tetragonal YNi2Si2 [#139] by GGA-PBE -> calculated band gap 0.0 eV
Ta5W2C7 [R-3m], +1% uniaxial strain along [1-100] by r²SCAN -> calculated band gap 0.0 eV
orthorhombic TiNbSi2 [#25] by GGA-PBE -> density of states within about 0.2 eV of the Fermi energy 0.583 states/eV per atom, Fermi velocity averaged over the Fermi surface 4.527 10⁵ m/s
trigonal VSe2 [#164] by LDA (remark: not the ground state) -> net spin moment 0.0 μ_B/atom